Relaxed structures from a DFT study of the etch step (*N)2(*NH)SiCl + HF(g) + H2O(g) → (*N)2SiClF···*NH2 + H2O(g) (HF adding across the Si-N back bond (to *NH), with H2O as the proton's relay) on β-Si3N4(0001) with 6.0 NH2 and 6.0 NH per nm²

They can include metastable forms, forms that only their symmetry keeps from distorting, and reference structures, such as a clean host or a free molecule. Many lattices were held, and may come from another functional. Learned potentials proposed many of the starting structures, and made any amorphous part.

A slab (1 Cl, 1 F, 46 H, 68 N, 1 O and 45 Si atoms), relaxed in r2SCAN+rVV10 with the first 60 atoms held:
162
Lattice="13.1581 0 0 -6.5791 11.3953 0 0 0 25" pbc="T T F"
H 10.907 0.976 6
H 6.859 1.361 6
H 1.971 1.461 6
H 4.328 4.775 6
H 0.28 5.159 6
H 8.55 5.26 6
H -2.251 8.573 6
H 6.859 8.958 6
H 1.971 9.058 6
H 4.546 1.866 6.36
H -0.657 2.727 6.36
H 9.269 3.005 6.359
H -2.033 5.664 6.36
H 5.922 6.525 6.36
H 2.689 6.803 6.359
H 4.546 9.463 6.36
H -0.657 10.323 6.36
H -3.89 10.602 6.359
N 8.772 0 7.197
Si 10.487 0.212 7.197
Si 7.731 1.379 7.197
Si 1.52 2.207 7.197
N -0.203 2.392 7.197
N 4.609 2.426 7.197
N 8.752 2.779 7.197
N 2.193 3.798 7.197
Si 3.908 4.011 7.197
Si 1.152 5.177 7.197
Si 8.099 6.006 7.197
N -1.97 6.225 7.197
N 6.376 6.191 7.197
N 2.173 6.577 7.197
N -4.386 7.597 7.197
Si -2.672 7.809 7.197
Si 7.731 8.975 7.197
Si 1.52 9.804 7.197
N -0.203 9.989 7.197
N 4.609 10.023 7.197
N -4.406 10.375 7.197
N 4.386 0 8.649
N 10.985 1.02 8.649
N 1.97 1.372 8.649
N 6.783 1.406 8.649
Si 5.059 1.591 8.649
Si -1.152 2.42 8.649
Si 9.251 3.586 8.649
N -2.193 3.799 8.649
N 4.406 4.818 8.649
N 0.203 5.205 8.649
N 8.549 5.171 8.649
Si -1.52 5.389 8.649
Si 5.427 6.218 8.649
Si 2.672 7.384 8.649
N 4.386 7.597 8.649
N -2.173 8.617 8.649
N 1.97 8.969 8.649
N 6.782 9.003 8.649
Si 5.059 9.188 8.649
Si -1.152 10.017 8.649
Si -3.908 11.183 8.649
N 8.773 -0.001 10.13
Si 10.493 0.198 10.102
Si 7.739 1.388 10.101
Si 1.509 2.212 10.095
N -0.217 2.388 10.099
N 4.613 2.413 10.095
N 8.761 2.79 10.093
N 2.19 3.801 10.129
Si 3.914 4.002 10.104
Si 1.157 5.193 10.102
Si 8.085 6.007 10.101
N -1.964 6.21 10.091
N 6.361 6.187 10.093
N 2.179 6.593 10.095
N -4.384 7.597 10.129
Si -2.664 7.798 10.103
Si 7.738 8.985 10.102
Si 1.505 9.804 10.103
N -0.219 9.989 10.094
N 4.62 10.011 10.093
N -4.403 10.393 10.093
N 4.388 0.001 11.648
N 10.99 0.999 11.558
N 1.961 1.381 11.56
N 6.797 1.416 11.555
Si 5.078 1.587 11.554
Si -1.171 2.403 11.553
Si 9.241 3.601 11.554
N 10.964 3.794 11.648
N 4.408 4.802 11.555
N 0.208 5.225 11.559
N 8.531 5.173 11.553
Si -1.515 5.386 11.552
Si 5.417 6.204 11.556
Si 2.676 7.408 11.551
N 4.391 7.599 11.639
N -2.162 8.594 11.556
N 1.952 8.975 11.556
N 6.795 9.008 11.551
Si 5.08 9.184 11.554
Si -1.162 10.003 11.558
Si -3.908 11.188 11.556
N -0.155 2.425 12.943
N 4.569 2.468 12.927
N 8.751 2.724 12.935
N -2.042 6.239 12.936
N 6.418 6.208 12.938
N 2.197 6.531 12.933
N -0.154 10.015 12.937
N 4.566 10.05 12.933
N -4.408 10.304 12.913
Si 10.476 0.222 13.024
Si 7.723 1.362 13.02
Si 1.533 2.26 12.971
Si 3.91 4.041 13.036
Si 1.151 5.189 13.009
Si 8.111 6.003 13.02
Si -2.69 7.828 13.022
Si 7.718 8.955 13.019
Si 1.541 9.803 13.025
N 8.771 0 13.183
N 2.194 3.819 13.152
N 8.767 7.591 13.178
H 9.505 2.689 13.622
H -2.522 5.611 13.587
H 2.965 6.47 13.606
H 6.075 6.877 13.628
H 4.17 9.416 13.628
H -0.512 10.667 13.634
H 4.374 1.856 13.712
H -0.54 3.036 13.658
H -3.732 10.352 13.671
H -0.622 5.859 14.326
N 10.921 1.125 14.429
N 6.731 1.311 14.436
N 4.312 4.915 14.445
N 8.687 5.171 14.42
N -2.233 8.711 14.429
N 6.719 8.881 14.424
N 2.107 8.976 14.426
N 0.178 5.24 14.458
H 11.907 1.244 14.622
H 8.371 4.223 14.567
H 5.268 5.159 14.649
H 1.833 8.015 14.57
H -1.249 8.895 14.572
H 6.086 9.654 14.576
H 6.175 2.128 14.653
Cl 2.044 1.275 14.773
H 0.76 5.63 15.2
H 10.427 0.859 15.271
H 7.214 0.985 15.264
H 3.734 4.809 15.272
H 8.647 5.709 15.276
H -2.677 8.404 15.284
H 7.225 8.663 15.273
H 2.095 9.5 15.29
H 0.106 3.896 15.725
H 0.872 2.628 16.172
O 0.44 3.42 16.529
H 1.577 4.382 16.746
F 2.256 5.096 16.705

A slab (1 Cl, 1 F, 46 H, 68 N, 1 O and 45 Si atoms), relaxed in r2SCAN+rVV10 with the first 60 atoms held:
162
Lattice="13.1581 0 0 -6.5791 11.3953 0 0 0 25" pbc="T T F"
H 10.907 0.976 6
H 6.859 1.361 6
H 1.971 1.461 6
H 4.328 4.775 6
H 0.28 5.159 6
H 8.55 5.26 6
H -2.251 8.573 6
H 6.859 8.958 6
H 1.971 9.058 6
H 4.546 1.866 6.36
H -0.657 2.727 6.36
H 9.269 3.005 6.359
H -2.033 5.664 6.36
H 5.922 6.525 6.36
H 2.689 6.803 6.359
H 4.546 9.463 6.36
H -0.657 10.323 6.36
H -3.89 10.602 6.359
N 8.772 0 7.197
Si 10.487 0.212 7.197
Si 7.731 1.379 7.197
Si 1.52 2.207 7.197
N -0.203 2.392 7.197
N 4.609 2.426 7.197
N 8.752 2.779 7.197
N 2.193 3.798 7.197
Si 3.908 4.011 7.197
Si 1.152 5.177 7.197
Si 8.099 6.006 7.197
N -1.97 6.225 7.197
N 6.376 6.191 7.197
N 2.173 6.577 7.197
N -4.386 7.597 7.197
Si -2.672 7.809 7.197
Si 7.731 8.975 7.197
Si 1.52 9.804 7.197
N -0.203 9.989 7.197
N 4.609 10.023 7.197
N -4.406 10.375 7.197
N 4.386 0 8.649
N 10.985 1.02 8.649
N 1.97 1.372 8.649
N 6.783 1.406 8.649
Si 5.059 1.591 8.649
Si -1.152 2.42 8.649
Si 9.251 3.586 8.649
N -2.193 3.799 8.649
N 4.406 4.818 8.649
N 0.203 5.205 8.649
N 8.549 5.171 8.649
Si -1.52 5.389 8.649
Si 5.427 6.218 8.649
Si 2.672 7.384 8.649
N 4.386 7.597 8.649
N -2.173 8.617 8.649
N 1.97 8.969 8.649
N 6.782 9.003 8.649
Si 5.059 9.188 8.649
Si -1.152 10.017 8.649
Si -3.908 11.183 8.649
N 8.775 -0.001 10.128
Si 10.495 0.199 10.102
Si 7.74 1.386 10.1
Si 1.508 2.211 10.096
N -0.219 2.387 10.1
N 4.615 2.414 10.095
N 8.761 2.79 10.094
N 2.191 3.799 10.122
Si 3.912 4.001 10.1
Si 1.158 5.192 10.102
Si 8.085 6.01 10.1
N -1.964 6.21 10.094
N 6.36 6.19 10.094
N 2.181 6.592 10.095
N -4.386 7.598 10.127
Si -2.665 7.797 10.102
Si 7.736 8.985 10.102
Si 1.506 9.804 10.102
N -0.219 9.99 10.095
N 4.62 10.011 10.094
N -4.404 10.392 10.093
Si 9.245 3.607 11.548
N 4.405 4.808 11.549
N 10.991 1.001 11.561
N 1.96 1.376 11.558
N 6.796 1.407 11.551
Si 5.078 1.586 11.551
Si -1.166 2.406 11.559
N 0.215 5.219 11.553
N 8.537 5.179 11.551
Si -1.503 5.391 11.558
Si 5.415 6.208 11.555
Si 2.664 7.403 11.558
N 4.383 7.597 11.65
N -2.171 8.6 11.553
N 1.952 8.976 11.556
N 6.791 9.003 11.552
Si 5.075 9.182 11.556
Si -1.165 10.002 11.557
Si -3.911 11.186 11.557
N 4.385 0.001 11.65
N -2.191 3.798 11.658
N 4.58 2.472 12.925
N 8.726 2.733 12.923
N 6.418 6.201 12.938
N -2.015 6.259 12.934
N 2.156 6.539 12.942
N -0.161 10.003 12.938
N 4.566 10.053 12.936
N -4.42 10.309 12.917
Si 10.462 0.217 13.02
Si 7.716 1.358 13.018
Si 1.533 2.248 12.975
N -0.16 2.421 12.961
Si 3.901 4.038 13.015
Si 1.135 5.177 13.027
Si 8.114 6.005 13.017
Si -2.686 7.831 13.023
Si 7.716 8.952 13.02
Si 1.532 9.797 13.025
N 2.193 3.811 13.132
N 8.769 7.591 13.178
N 2.182 11.392 13.177
H -0.443 3.178 13.594
H -2.405 5.625 13.63
H 2.898 6.51 13.641
H 6.082 6.881 13.624
H 4.164 9.418 13.627
H -0.527 10.642 13.643
H 4.346 1.853 13.694
H 9.391 2.854 13.678
H -3.745 10.363 13.676
N 6.74 1.311 14.441
H 11.725 1.666 14.402
N 4.306 4.921 14.434
N 0.154 5.056 14.421
N 8.663 5.17 14.432
N -2.246 8.719 14.434
N 6.717 8.866 14.423
N 2.104 8.986 14.433
N 10.957 1.008 14.483
H 8.228 4.282 14.641
H 5.275 5.145 14.609
H -0.541 5.751 14.641
H 1.785 8.048 14.627
H -1.262 8.877 14.602
H 6.043 9.602 14.578
H 6.156 2.104 14.663
Cl 2.125 1.323 14.776
H 10.227 1.396 15.067
H 0.458 4.527 15.227
H 7.191 0.942 15.268
H 3.821 4.635 15.275
H 8.689 5.751 15.26
H -2.719 8.429 15.28
H 7.199 8.631 15.281
H 2.166 9.547 15.272
H 12.017 0.252 15.75
H 0.378 0.103 15.959
O 12.715 0.232 16.457
F -0.53 2.753 16.506
H -0.44 1.787 16.593

A slab (1 Cl, 1 F, 44 H, 68 N and 45 Si atoms), relaxed in r2SCAN+rVV10 with the first 60 atoms held:
159
Lattice="13.1581 0 0 -6.5791 11.3953 0 0 0 25" pbc="T T F"
H 10.907 0.976 6
H 6.859 1.361 6
H 1.971 1.461 6
H 4.328 4.775 6
H 0.28 5.159 6
H 8.55 5.26 6
H -2.251 8.573 6
H 6.859 8.958 6
H 1.971 9.058 6
H 4.546 1.866 6.36
H -0.657 2.727 6.36
H 9.269 3.005 6.359
H -2.033 5.664 6.36
H 5.922 6.525 6.36
H 2.689 6.803 6.359
H 4.546 9.463 6.36
H -0.657 10.323 6.36
H -3.89 10.602 6.359
N 8.772 0 7.197
Si 10.487 0.212 7.197
Si 7.731 1.379 7.197
Si 1.52 2.207 7.197
N -0.203 2.392 7.197
N 4.609 2.426 7.197
N 8.752 2.779 7.197
N 2.193 3.798 7.197
Si 3.908 4.011 7.197
Si 1.152 5.177 7.197
Si 8.099 6.006 7.197
N -1.97 6.225 7.197
N 6.376 6.191 7.197
N 2.173 6.577 7.197
N -4.386 7.597 7.197
Si -2.672 7.809 7.197
Si 7.731 8.975 7.197
Si 1.52 9.804 7.197
N -0.203 9.989 7.197
N 4.609 10.023 7.197
N -4.406 10.375 7.197
N 4.386 0 8.649
N 10.985 1.02 8.649
N 1.97 1.372 8.649
N 6.783 1.406 8.649
Si 5.059 1.591 8.649
Si -1.152 2.42 8.649
Si 9.251 3.586 8.649
N -2.193 3.799 8.649
N 4.406 4.818 8.649
N 0.203 5.205 8.649
N 8.549 5.171 8.649
Si -1.52 5.389 8.649
Si 5.427 6.218 8.649
Si 2.672 7.384 8.649
N 4.386 7.597 8.649
N -2.173 8.617 8.649
N 1.97 8.969 8.649
N 6.782 9.003 8.649
Si 5.059 9.188 8.649
Si -1.152 10.017 8.649
Si -3.908 11.183 8.649
N 8.774 0.001 10.126
Si 10.49 0.19 10.096
Si 7.731 1.388 10.111
Si 1.52 2.214 10.086
N -0.211 2.401 10.096
N 4.617 2.412 10.099
N 8.766 2.786 10.094
N 2.198 3.801 10.121
Si 3.924 3.996 10.104
Si 1.167 5.192 10.094
Si 8.081 6.012 10.1
N -1.96 6.221 10.083
N 6.353 6.184 10.1
N 2.179 6.596 10.101
N 8.767 7.599 10.113
Si -2.672 7.807 10.107
Si 7.733 8.986 10.105
Si 1.5 9.805 10.105
N -0.22 9.987 10.098
N 4.62 10.007 10.1
N -4.408 10.391 10.097
N 1.935 1.373 11.544
Si -1.211 2.423 11.494
Si 9.242 3.62 11.539
N 0.218 5.193 11.547
Si -1.503 5.4 11.531
N 11.006 0.996 11.559
N 6.8 1.425 11.568
Si 5.079 1.574 11.564
N -2.19 3.814 11.607
N 4.402 4.792 11.568
N 8.533 5.188 11.553
Si 5.412 6.199 11.568
Si 2.663 7.417 11.564
N -2.178 8.592 11.562
N 1.943 8.984 11.566
N 6.798 9.014 11.563
Si 5.083 9.18 11.566
Si -1.177 9.999 11.561
Si -3.906 11.182 11.562
N -2.199 11.393 11.599
N 4.384 7.595 11.656
N 4.497 2.409 12.937
N 8.804 2.727 12.907
N -2.014 6.229 12.914
N -0.187 10.029 12.944
N 4.554 10.043 12.95
Si 10.438 0.203 13.006
Si 1.576 2.226 12.968
N -0.209 2.443 12.994
Si 3.896 3.997 13.027
Si 1.144 5.191 13.008
Si 8.116 6.028 13.018
N 6.415 6.201 12.953
N 2.164 6.543 12.952
Si 7.742 8.977 13.032
Si 1.494 9.819 13.031
N -4.416 10.352 12.951
N 8.747 0.008 13.142
Si 7.733 1.405 13.058
N 2.168 3.802 13.143
N -4.381 7.608 13.128
Si -2.668 7.806 13.053
H -0.389 3.338 13.502
H -0.715 1.75 13.644
H -2.382 5.592 13.616
H 2.916 6.488 13.641
H 6.098 6.901 13.629
H 4.105 9.408 13.614
H 4.4 1.787 13.754
H 9.125 3.159 13.764
H -0.685 10.418 13.755
H -3.901 10.643 13.791
F 1.802 1.395 14.294
N 11.137 1 14.402
N 4.299 4.889 14.441
N 0.114 5.019 14.386
N 8.66 5.2 14.446
N 6.749 8.862 14.438
N 2.072 9.017 14.446
N 6.965 1.653 14.554
H 6.375 2.479 14.567
H 5.265 5.165 14.552
H -0.566 5.744 14.574
H 1.768 8.065 14.6
N -2.123 8.357 14.565
H -1.112 8.37 14.649
H 6.071 9.599 14.574
H 8.07 4.472 14.83
H 10.549 1.681 14.87
H -2.443 9.249 14.949
H 6.397 0.916 14.977
H 11.476 0.348 15.1
H 0.589 4.728 15.232
H 8.924 5.841 15.187
Cl 4.362 0.033 15.335
H 3.932 4.496 15.3
H 7.283 8.709 15.286
H 1.962 9.568 15.289

A slab (1 Cl, 1 F, 46 H, 68 N, 1 O and 45 Si atoms), relaxed in r2SCAN+rVV10 with the first 60 atoms held:
162
Lattice="13.1581 0 0 -6.5791 11.3953 0 0 0 25" pbc="T T F"
H 10.907 0.976 6
H 6.859 1.361 6
H 1.971 1.461 6
H 4.328 4.775 6
H 0.28 5.159 6
H 8.55 5.26 6
H -2.251 8.573 6
H 6.859 8.958 6
H 1.971 9.058 6
H 4.546 1.866 6.36
H -0.657 2.727 6.36
H 9.269 3.005 6.359
H -2.033 5.664 6.36
H 5.922 6.525 6.36
H 2.689 6.803 6.359
H 4.546 9.463 6.36
H -0.657 10.323 6.36
H -3.89 10.602 6.359
N 8.772 0 7.197
Si 10.487 0.212 7.197
Si 7.731 1.379 7.197
Si 1.52 2.207 7.197
N -0.203 2.392 7.197
N 4.609 2.426 7.197
N 8.752 2.779 7.197
N 2.193 3.798 7.197
Si 3.908 4.011 7.197
Si 1.152 5.177 7.197
Si 8.099 6.006 7.197
N -1.97 6.225 7.197
N 6.376 6.191 7.197
N 2.173 6.577 7.197
N -4.386 7.597 7.197
Si -2.672 7.809 7.197
Si 7.731 8.975 7.197
Si 1.52 9.804 7.197
N -0.203 9.989 7.197
N 4.609 10.023 7.197
N -4.406 10.375 7.197
N 4.386 0 8.649
N 10.985 1.02 8.649
N 1.97 1.372 8.649
N 6.783 1.406 8.649
Si 5.059 1.591 8.649
Si -1.152 2.42 8.649
Si 9.251 3.586 8.649
N -2.193 3.799 8.649
N 4.406 4.818 8.649
N 0.203 5.205 8.649
N 8.549 5.171 8.649
Si -1.52 5.389 8.649
Si 5.427 6.218 8.649
Si 2.672 7.384 8.649
N 4.386 7.597 8.649
N -2.173 8.617 8.649
N 1.97 8.969 8.649
N 6.782 9.003 8.649
Si 5.059 9.188 8.649
Si -1.152 10.017 8.649
Si -3.908 11.183 8.649
Si 10.493 0.2 10.102
Si 7.741 1.388 10.101
Si 1.508 2.211 10.097
N -0.218 2.383 10.097
N 4.618 2.414 10.097
N 8.763 2.788 10.092
N 2.192 3.798 10.122
Si 3.914 4.002 10.105
Si 1.158 5.189 10.101
Si 8.087 6.006 10.102
N -1.962 6.21 10.094
N 6.36 6.193 10.099
N 2.178 6.591 10.093
N -4.385 7.6 10.125
Si -2.662 7.796 10.104
Si 7.74 8.985 10.09
Si 1.505 9.804 10.102
N -0.219 9.988 10.096
N 4.616 10.009 10.094
N -4.404 10.393 10.093
N 2.195 11.394 10.128
N 8.548 5.178 11.545
N 6.785 9.012 11.545
Si 5.061 9.174 11.549
Si -3.899 11.197 11.548
N 4.393 0.002 11.644
N 10.999 0.99 11.561
N 1.962 1.377 11.56
N 6.801 1.409 11.554
Si 5.085 1.589 11.555
Si -1.167 2.403 11.557
Si 9.247 3.603 11.553
N -2.189 3.794 11.647
N 4.402 4.804 11.559
N 0.214 5.215 11.551
Si -1.506 5.386 11.558
Si 5.418 6.201 11.566
Si 2.66 7.398 11.556
N 4.38 7.591 11.647
N -2.167 8.596 11.558
N 1.953 8.975 11.556
Si -1.163 9.999 11.559
N -0.159 2.411 12.945
N 4.58 2.466 12.932
N 8.751 2.722 12.927
N 6.433 6.196 12.93
N -2 6.252 12.943
N 2.16 6.532 12.94
Si 7.778 8.94 12.944
N -0.165 10 12.946
N -4.39 10.309 12.91
Si 10.474 0.223 13.026
Si 7.728 1.361 13.019
Si 1.527 2.247 12.981
Si 3.91 4.035 13.036
Si 1.137 5.167 13.016
Si 8.122 5.981 13.028
Si -2.671 7.82 13.033
Si 1.527 9.799 13.023
N 4.561 10.028 12.954
N 2.197 3.806 13.138
N 8.773 7.581 13.149
N 2.192 11.387 13.178
H 9.482 2.724 13.638
H -0.494 3.095 13.627
H -2.43 5.623 13.626
H 2.918 6.48 13.623
H 4.043 9.399 13.579
H -3.678 10.31 13.64
H -0.527 10.644 13.649
H 4.372 1.851 13.711
H 6.034 6.549 13.803
H 5.982 9.756 14.199
N 10.926 1.11 14.431
N 6.739 1.306 14.438
N 0.152 5.053 14.423
N 8.727 5.184 14.422
N 2.117 8.976 14.419
N 6.784 9.149 14.444
N 4.267 4.898 14.468
N -2.306 8.707 14.46
H 11.903 1.319 14.583
H 8.368 4.263 14.628
H -0.523 5.78 14.612
H 1.817 8.024 14.577
H 6.188 2.127 14.651
H -1.34 8.881 14.695
Cl 2.016 1.306 14.798
H 5.159 5.244 14.791
H 6.424 8.218 14.932
H 7.365 9.621 15.136
H 3.646 4.723 15.246
H 8.727 5.777 15.25
H 10.471 0.824 15.287
H 7.231 0.992 15.265
H 0.621 4.74 15.263
H -2.848 8.399 15.264
H 2.119 9.515 15.275
F 6.148 7.029 15.587
H 7.573 7.261 16.251
O 8.509 7.501 16.506
H 8.534 7.424 17.463

A slab (1 Cl, 1 F, 46 H, 68 N, 1 O and 45 Si atoms), relaxed in r2SCAN+rVV10 with the first 60 atoms held:
162
Lattice="13.1581 0 0 -6.5791 11.3953 0 0 0 25" pbc="T T F"
H 10.907 0.976 6
H 6.859 1.361 6
H 1.971 1.461 6
H 4.328 4.775 6
H 0.28 5.159 6
H 8.55 5.26 6
H -2.251 8.573 6
H 6.859 8.958 6
H 1.971 9.058 6
H 4.546 1.866 6.36
H -0.657 2.727 6.36
H 9.269 3.005 6.359
H -2.033 5.664 6.36
H 5.922 6.525 6.36
H 2.689 6.803 6.359
H 4.546 9.463 6.36
H -0.657 10.323 6.36
H -3.89 10.602 6.359
N 8.772 0 7.197
Si 10.487 0.212 7.197
Si 7.731 1.379 7.197
Si 1.52 2.207 7.197
N -0.203 2.392 7.197
N 4.609 2.426 7.197
N 8.752 2.779 7.197
N 2.193 3.798 7.197
Si 3.908 4.011 7.197
Si 1.152 5.177 7.197
Si 8.099 6.006 7.197
N -1.97 6.225 7.197
N 6.376 6.191 7.197
N 2.173 6.577 7.197
N -4.386 7.597 7.197
Si -2.672 7.809 7.197
Si 7.731 8.975 7.197
Si 1.52 9.804 7.197
N -0.203 9.989 7.197
N 4.609 10.023 7.197
N -4.406 10.375 7.197
N 4.386 0 8.649
N 10.985 1.02 8.649
N 1.97 1.372 8.649
N 6.783 1.406 8.649
Si 5.059 1.591 8.649
Si -1.152 2.42 8.649
Si 9.251 3.586 8.649
N -2.193 3.799 8.649
N 4.406 4.818 8.649
N 0.203 5.205 8.649
N 8.549 5.171 8.649
Si -1.52 5.389 8.649
Si 5.427 6.218 8.649
Si 2.672 7.384 8.649
N 4.386 7.597 8.649
N -2.173 8.617 8.649
N 1.97 8.969 8.649
N 6.782 9.003 8.649
Si 5.059 9.188 8.649
Si -1.152 10.017 8.649
Si -3.908 11.183 8.649
N 8.776 0.001 10.129
Si 10.496 0.2 10.103
Si 7.742 1.391 10.1
Si 1.508 2.213 10.097
N -0.218 2.384 10.097
N 4.618 2.416 10.092
N 8.764 2.792 10.094
N 2.191 3.799 10.118
Si 3.913 4.003 10.107
Si 1.157 5.188 10.102
Si 8.085 6.006 10.105
N -1.962 6.208 10.095
N 6.359 6.193 10.1
N 2.176 6.593 10.097
N -4.386 7.6 10.131
Si -2.662 7.794 10.103
Si 7.738 8.986 10.094
Si 1.507 9.807 10.099
N -0.216 9.987 10.091
N 4.617 10.008 10.095
N -4.406 10.393 10.091
Si 5.083 1.585 11.544
Si 5.065 9.172 11.549
Si -1.169 10.003 11.546
Si -3.902 11.202 11.544
N 4.39 0.001 11.623
N 11.004 0.987 11.564
N 1.958 1.38 11.561
N 6.803 1.416 11.553
Si -1.162 2.403 11.559
Si 9.251 3.607 11.553
N -2.187 3.794 11.645
N 4.399 4.798 11.562
N 0.217 5.221 11.556
N 8.547 5.182 11.554
Si -1.502 5.384 11.56
Si 5.408 6.198 11.564
Si 2.659 7.4 11.558
N 4.376 7.594 11.642
N -2.16 8.591 11.556
N 1.952 8.982 11.559
N 6.788 9.021 11.554
N -0.155 2.42 12.945
N 4.571 2.445 12.915
N 8.764 2.726 12.931
N -2.01 6.245 12.944
N 6.432 6.239 12.916
N 2.154 6.547 12.949
N -0.174 10.033 12.932
N -4.375 10.306 12.904
Si 10.476 0.224 13.029
Si 7.727 1.374 13.02
Si 1.533 2.254 12.986
Si 1.142 5.172 13.025
Si 8.113 5.997 13.029
Si -2.668 7.819 13.028
Si 7.775 8.95 12.964
Si 1.513 9.823 13.006
N 4.546 10.021 12.955
N 2.2 3.817 13.13
Si 3.916 4.014 13.052
N 8.772 0.001 13.179
N -4.378 7.589 13.173
H 9.512 2.695 13.625
H -0.489 3.102 13.63
H -2.421 5.62 13.641
H 4.038 9.39 13.579
H -3.671 10.329 13.639
H -0.522 10.705 13.617
H 4.368 1.839 13.704
H 2.811 6.64 13.721
H 6.002 6.518 13.798
H 5.958 9.68 14.221
N 10.93 1.112 14.43
N 6.739 1.316 14.436
N 0.164 5.063 14.436
N 8.643 5.18 14.45
N -2.245 8.718 14.438
H 8.35 4.215 14.535
N 4.423 4.662 14.531
N 2.004 8.991 14.454
N 6.807 9.148 14.466
H 11.907 1.328 14.576
H 6.146 2.112 14.637
H -0.508 5.794 14.622
H 1.544 8.097 14.594
H -1.269 8.932 14.584
H 5.402 4.849 14.699
Cl 2.014 1.304 14.791
H 6.532 8.142 15.048
H 3.863 5.311 15.075
H 7.348 9.732 15.103
H 10.481 0.83 15.291
H 7.238 1.04 15.272
H 0.663 4.79 15.274
H 8.367 5.697 15.281
H -2.677 8.378 15.288
H 1.861 9.57 15.275
H 3.378 7.939 15.446
F 6.269 7.084 15.623
O 3.634 7.137 15.926
H 4.618 7.138 15.93

A slab (1 Cl, 43 H, 68 N and 45 Si atoms), relaxed in r2SCAN+rVV10 with the first 60 atoms held:
157
Lattice="13.1581 0 0 -6.5791 11.3953 0 0 0 25" pbc="T T F"
H 10.907 0.976 6
H 6.859 1.361 6
H 1.971 1.461 6
H 4.328 4.775 6
H 0.28 5.159 6
H 8.55 5.26 6
H -2.251 8.573 6
H 6.859 8.958 6
H 1.971 9.058 6
H 4.546 1.866 6.36
H -0.657 2.727 6.36
H 9.269 3.005 6.359
H -2.033 5.664 6.36
H 5.922 6.525 6.36
H 2.689 6.803 6.359
H 4.546 9.463 6.36
H -0.657 10.323 6.36
H -3.89 10.602 6.359
N 8.772 0 7.197
Si 10.487 0.212 7.197
Si 7.731 1.379 7.197
Si 1.52 2.207 7.197
N -0.203 2.392 7.197
N 4.609 2.426 7.197
N 8.752 2.779 7.197
N 2.193 3.798 7.197
Si 3.908 4.011 7.197
Si 1.152 5.177 7.197
Si 8.099 6.006 7.197
N -1.97 6.225 7.197
N 6.376 6.191 7.197
N 2.173 6.577 7.197
N -4.386 7.597 7.197
Si -2.672 7.809 7.197
Si 7.731 8.975 7.197
Si 1.52 9.804 7.197
N -0.203 9.989 7.197
N 4.609 10.023 7.197
N -4.406 10.375 7.197
N 4.386 0 8.649
N 10.985 1.02 8.649
N 1.97 1.372 8.649
N 6.783 1.406 8.649
Si 5.059 1.591 8.649
Si -1.152 2.42 8.649
Si 9.251 3.586 8.649
N -2.193 3.799 8.649
N 4.406 4.818 8.649
N 0.203 5.205 8.649
N 8.549 5.171 8.649
Si -1.52 5.389 8.649
Si 5.427 6.218 8.649
Si 2.672 7.384 8.649
N 4.386 7.597 8.649
N -2.173 8.617 8.649
N 1.97 8.969 8.649
N 6.782 9.003 8.649
Si 5.059 9.188 8.649
Si -1.152 10.017 8.649
Si -3.908 11.183 8.649
N 8.772 0 10.129
Si 10.493 0.198 10.101
Si 7.74 1.389 10.101
Si 1.508 2.211 10.097
N -0.218 2.387 10.097
N 4.615 2.413 10.095
N 8.761 2.791 10.094
N 2.192 3.8 10.124
Si 3.913 4.001 10.1
Si 1.158 5.192 10.1
Si 8.086 6.007 10.102
N -1.964 6.211 10.093
N 6.361 6.189 10.094
N 2.181 6.592 10.095
N -4.385 7.597 10.13
Si -2.665 7.797 10.102
Si 7.737 8.985 10.102
Si 1.505 9.805 10.102
N -0.22 9.99 10.095
N 4.618 10.01 10.094
N -4.404 10.393 10.094
N 4.386 0.001 11.648
N 10.988 1 11.556
N 1.962 1.38 11.562
N 6.796 1.416 11.555
Si 5.078 1.585 11.552
Si -1.17 2.405 11.554
Si 9.245 3.602 11.555
N -2.192 3.798 11.648
N 4.41 4.804 11.552
N 0.212 5.22 11.551
N 8.531 5.174 11.555
Si -1.507 5.389 11.556
Si 5.418 6.208 11.556
Si 2.667 7.403 11.556
N 4.385 7.596 11.646
N -2.169 8.599 11.555
N 1.952 8.975 11.555
N 6.792 9.004 11.55
Si 5.075 9.182 11.555
Si -1.164 10.003 11.557
Si -3.911 11.189 11.557
N -0.163 2.415 12.943
N 4.569 2.463 12.929
N 8.753 2.725 12.936
N 6.418 6.211 12.941
N -2.015 6.256 12.936
N 2.166 6.534 12.94
N -0.157 10.013 12.936
N 4.564 10.049 12.934
N -4.418 10.313 12.917
Si 10.477 0.224 13.022
Si 7.726 1.362 13.017
Si 1.522 2.248 12.981
Si 3.9 4.033 13.015
Si 1.137 5.175 13.014
Si 8.115 6.005 13.02
Si -2.686 7.829 13.022
Si 7.718 8.957 13.017
Si 1.537 9.805 13.02
N 2.193 3.811 13.141
N 8.771 -0.001 13.182
N 8.768 7.593 13.179
H 9.51 2.68 13.619
H -0.504 3.09 13.63
H -2.428 5.623 13.623
H 2.917 6.491 13.629
H 6.084 6.896 13.621
H 4.168 9.415 13.629
H -0.513 10.667 13.633
H 4.319 1.839 13.691
H -3.753 10.377 13.683
N 10.918 1.127 14.427
N 6.729 1.308 14.432
N 4.317 4.916 14.436
N 0.15 5.07 14.422
N 8.679 5.173 14.425
N -2.241 8.718 14.433
N 6.716 8.882 14.423
N 2.097 8.978 14.43
H 11.902 1.296 14.587
H 6.147 2.111 14.623
H 8.37 4.22 14.563
H 5.291 5.14 14.586
H -0.516 5.807 14.604
H 1.782 8.03 14.579
H -1.259 8.896 14.588
H 6.092 9.666 14.568
Cl 2.022 1.325 14.804
H 10.463 0.817 15.277
H 7.222 1.019 15.268
H 3.872 4.585 15.283
H 0.625 4.767 15.263
H 8.624 5.71 15.281
H -2.704 8.424 15.282
H 7.235 8.683 15.269
H 2.059 9.521 15.282
